First-principles data

We ran LDA on monoclinic MoAs₂ (space group No. 12) (relaxed from C2) (remark: doubtful: it includes the strain energy of another functional's geometry) and found that its ΔE relative to C2/m is 0.01 meV per atom.
We ran mBEEF on rhombohedral AgBiO₂ (space group No. 166) and found that its ΔE relative to C2/m is 39.59 meV per atom.